Simulation summary

CaZn(SeCN)4 in I-4 | HSE | computed band gap 4.3 eV
ErSeI in Pmmn, orthorhombic | r²SCAN+rVV10 | phonon mean free path at 50% cumulative lattice thermal conductivity at 300 K (BTE, r2SCAN) 17.0 nm | isotope-pure κ_ph at T = 300 K, averaged over directions (BTE, r2SCAN) 2.77 W m-1 K-1 | four-phonon (4ph) share of scattering among the phonons responsible for heat transport at 300 K from the Peierls–Boltzmann equation in r2SCAN 16 % | vdW-corrected r2SCAN phonon thermal conductivity κ_ph in the direction of best heat conduction at 300 K 4.3 W m-1 K-1
potassium tetrachloroborate in I4₁/a, tetragonal | r²SCAN+rVV10 | total magnetic moment per atom 0.0 μ_B/atom
Mg₂ScSbO₆ in R3, rhombohedral | r²SCAN | mean refractive index change per unit pressure -0.97 10⁻³ per GPa | maximum stress-optic constant C 3.65 per TPa | maximum acousto-optical figure of merit n⁶p²/(ρv³) for longitudinal sound waves 0.61 10⁻¹⁵ s³/kg | maximum Brillouin figure of merit n⁷p²/(ρv) 5.4 10⁻⁹ m² s/kg
PdGeSe in P2₁/c, monoclinic | r²SCAN+rVV10 | density 7.48 g/cm³ | E_coh 4.17 eV per atom | total DOS at the Fermi energy 0.061 per eV per atom
RaPd₅P₃ in Cmcm, orthorhombic | r²SCAN | total magnetic moment per atom 0.0 μ_B/atom
chalcopyrite CuAlSe2 in I-42d | HSE | computed band gap 2.3 eV; vs expt.: band gap 2.71 eV (chalcopyrite)
ZrTiInC in P-6m2 | GGA-PBEsol | electron-phonon resistivity at 300 K along the direction of highest conductivity 9.99 micro-ohm cm | ratio of the largest to the smallest principal resistivity 5.40 | phonon-limited electrical resistivity at 77 K from the Ziman formula 1.61 micro-ohm cm | temperature coefficient of resistivity (TCR) due to electron-phonon scattering at 300 K 0.40 % per K | Drude relaxation time at 300 K 27.7 fs | unscreened plasma energy ħω_p calculated with the PBEsol functional 3.59 eV